{"formula": "a-Si0.7Y0.24Al0.06O0.74N0.74", "xc": "r2SCAN+rVV10", "remark": "a learned potential made the glass", "harmonic cV at 100 K [J/(g K)]": 0.197, "harmonic cV at 150 K [J/(g K)]": 0.321, "harmonic cV at 200 K [J/(g K)]": 0.428, "harmonic cV at 250 K [J/(g K)]": 0.517, "harmonic cV at 300 K [J/(g K)]": 0.591, "harmonic cV at 400 K [J/(g K)]": 0.699}
{"formula": "amorphous Si50Al29Hf21 oxide", "xc": "r2SCAN+rVV10", "remark": "a learned potential made the glass", "harmonic cV at 500 K [J/(g K)]": 0.655, "harmonic cV at 600 K [J/(g K)]": 0.692}
{"formula": "amorphous Si63N37 at 2.482 g/cm³", "xc": "r2SCAN+rVV10", "remark": "a learned potential made the glass", "harmonic cV at 100 K [J/(g K)]": 0.220, "harmonic cV at 150 K [J/(g K)]": 0.384, "harmonic cV at 200 K [J/(g K)]": 0.521, "harmonic cV at 250 K [J/(g K)]": 0.631, "harmonic cV at 300 K [J/(g K)]": 0.717, "harmonic cV at 400 K [J/(g K)]": 0.837}
{"formula": "amorphous 29.9Ga2O3-48.1ZnO-22.1WO3 (mol%)", "xc": "r2SCAN+rVV10", "remark": "a learned potential made the glass", "harmonic cV at 500 K [J/(g K)]": 0.504, "harmonic cV at 600 K [J/(g K)]": 0.522}
{"formula": "amorphous 22.2Nb2O5-4.4Al2O3-73.4TeO2 (mol%)", "xc": "r2SCAN+rVV10", "remark": "a learned potential made the glass", "harmonic cV at 500 K [J/(g K)]": 0.489, "harmonic cV at 600 K [J/(g K)]": 0.505}
{"formula": "Co59Ni22Hf19 amorphous alloy", "xc": "r²SCAN", "remark": "a learned potential made the glass; some cells are partly ordered", "harmonic cV at 100 K [J/(g K)]": 0.186, "harmonic cV at 150 K [J/(g K)]": 0.238, "harmonic cV at 200 K [J/(g K)]": 0.264, "harmonic cV at 250 K [J/(g K)]": 0.277, "harmonic cV at 300 K [J/(g K)]": 0.285, "harmonic cV at 400 K [J/(g K)]": 0.294}
{"formula": "a-Si0.68B0.22Mg0.1O0.442N0.898", "xc": "r2SCAN+rVV10", "remark": "a learned potential made the glass", "harmonic cV at 100 K [J/(g K)]": 0.201, "harmonic cV at 150 K [J/(g K)]": 0.360, "harmonic cV at 200 K [J/(g K)]": 0.505, "harmonic cV at 250 K [J/(g K)]": 0.632, "harmonic cV at 300 K [J/(g K)]": 0.741, "harmonic cV at 400 K [J/(g K)]": 0.907}
{"formula": "a-Ge23Se39Te38", "xc": "r2SCAN+rVV10", "remark": "a learned potential made the glass", "harmonic cV at 500 K [J/(g K)]": 0.256, "harmonic cV at 600 K [J/(g K)]": 0.257}
{"formula": "a-Al0.89Si0.11O0.622N0.622", "xc": "r2SCAN+rVV10", "remark": "a learned potential made the glass", "harmonic cV at 100 K [J/(g K)]": 0.193, "harmonic cV at 150 K [J/(g K)]": 0.364, "harmonic cV at 200 K [J/(g K)]": 0.521, "harmonic cV at 250 K [J/(g K)]": 0.654, "harmonic cV at 300 K [J/(g K)]": 0.760, "harmonic cV at 400 K [J/(g K)]": 0.910}
{"formula": "amorphous In61Al39 oxide", "xc": "r2SCAN+rVV10", "remark": "a learned potential made the glass", "harmonic cV at 500 K [J/(g K)]": 0.526, "harmonic cV at 600 K [J/(g K)]": 0.546}
{"formula": "amorphous 29.9Al2O3-39ZrO2-19.5SiO2-11.7HfO2 (mol%)", "xc": "r2SCAN+rVV10", "remark": "a learned potential made the glass", "harmonic cV at 100 K [J/(g K)]": 0.183, "harmonic cV at 150 K [J/(g K)]": 0.299, "harmonic cV at 200 K [J/(g K)]": 0.396, "harmonic cV at 250 K [J/(g K)]": 0.473, "harmonic cV at 300 K [J/(g K)]": 0.533, "harmonic cV at 400 K [J/(g K)]": 0.614}
{"formula": "a-Si30C41N9H20 (density 2.098 g/cm³)", "xc": "r2SCAN+rVV10", "remark": "a learned potential made the glass", "harmonic cV at 500 K [J/(g K)]": 1.17, "harmonic cV at 600 K [J/(g K)]": 1.27}